First-principles data

Crystal  Symmetry  Case  Functional  Remark  Result
Cd$_2$Sn$_2$SSe$_2$Te  No. 25  superlattice, 2/2 stacking  r²SCAN  doubtful: the cells may differ in a second way, such as a distortion that only some of them made, so their differences needn't come from the stated change  mean interatomic distance between tin and its 6 nearest neighbouring atoms 3.002 Å; mean interatomic distance between cadmium and its 6 nearest neighbouring atoms 2.917 Å
ZrSnGeSiO$_8$  No. 6  superlattice, 2/2 stacking  GGA-PBEsol  -  mean interatomic distance between tin and its 6 nearest neighbouring atoms 2.045 Å; mean interatomic distance between zirconium and its 6 nearest neighbouring atoms 2.061 Å